{"compound": "Ni4GeSi3", "space_group": "Pmc2_1", "method": "PBE", "density of states within about 0.4 eV of the Fermi level [states/eV per atom]": 0.278}
{"compound": "SnSSe", "system": "freestanding sheet", "method": "PBE", "remark": "doubtful", "electron affinity [eV]": 6.16}
{"compound": "Ba2ZrPbO6", "space_group": "P4/mmm", "method": "PBE", "remark": "doubtful", "hole mass (harmonic mean over directions) [m_e]": 1.379}
{"compound": "ZrTi3O8", "space_group": "Cm", "system": "-1% biaxial strain in the (100) plane", "method": "PBE", "volume [Å³ per atom]": 12.8}